DFT results

monoclinic Sn3Ge3Se2Te4 (Cm), at 3 GPa
functional: r2SCAN+rVV10
unit-cell edge length a: 21.66 angstrom
b: 4.174 angstrom
lattice constant c: 7.384 angstrom
mass density: 6.540 g cm⁻³
average nearest-neighbor distance: 2.836 angstrom
shortest bond length from Ge to its first coordination sphere: 2.815 angstrom

tetragonal strontium niobium oxide Sr2NbO4 (I4/mmm), at 10 GPa
functional: r²SCAN
unit-cell edge length a: 3.931 angstrom
lattice constant c: 12.42 angstrom
mass density: 5.747 g cm⁻³
average nearest-neighbor distance: 2.097 angstrom
shortest bond length from Sr to its first coordination sphere: 2.344 angstrom
largest Sr–ligand distance in the first coordination shell: 2.344 angstrom

hexagonal intermetallic ScPtAl (P-62m)
functional: r²SCAN
remark: doubtful: the k-mesh, or the interpolation on it, may be too coarse
unit-cell edge length a: 7.171 angstrom
lattice constant c: 3.527 angstrom

MnTe (Cmc21), +0.8% uniaxial strain along [100]
functional: GGA-PBEsol
unit-cell edge length a: 4.415 angstrom
b: 7.347 angstrom
lattice constant c: 7.163 angstrom
mass density: 5.218 g cm⁻³
average nearest-neighbor distance: 2.655 angstrom
shortest bond length from Te to its first coordination sphere: 2.655 angstrom
experimental value: unstrained MnTe (hexagonal, P63/mmc): density 6 g/cm³ (298 K)

HfPtSi (F-43m), at 10 GPa
functional: r²SCAN
unit-cell edge length a: 5.961 angstrom
mass density: 12.59 g cm⁻³
average nearest-neighbor distance: 2.581 angstrom
shortest bond length from Hf to its first coordination sphere: 2.581 angstrom
largest Hf–ligand distance in the first coordination shell: 2.581 angstrom
volume change: -4.925 %

orthorhombic intermetallic Nb2Pd (Fmmm), +1% biaxial strain in the (100) plane
functional: r²SCAN
unit-cell edge length a: 3.542 angstrom
b: 4.342 angstrom
lattice constant c: 13.17 angstrom
mass density: 9.582 g cm⁻³
average nearest-neighbor distance: 2.785 angstrom
shortest bond length from Nb to its first coordination sphere: 2.785 angstrom

orthorhombic ZnAsP (I2_12_12_1)
functional: r²SCAN
unit-cell edge length a: 4.295 angstrom
b: 7.193 angstrom
lattice constant c: 7.753 angstrom
mass density: 4.750 g cm⁻³
average nearest-neighbor distance: 2.357 angstrom

tetragonal Mg3BN3 (P4/mmm), -3% biaxial strain in the (001) plane
functional: r²SCAN
unit-cell edge length a: 2.985 angstrom
lattice constant c: 7.935 angstrom
mass density: 2.954 g cm⁻³
average nearest-neighbor distance: 1.748 angstrom
shortest bond length from N to its first coordination sphere: 1.337 angstrom
largest N–ligand distance in the first coordination shell: 2.110 angstrom
experimental value: Mg3BN3 (tetragonal, high-pressure phase): density 2.8 g/cm³ (calculated from lattice parameters)